DFT results

NiTe2O5 (P-1) was studied in r2SCAN+U, where its lead of parallel spins over the best other order equals -7.3 meV per magnetic atom.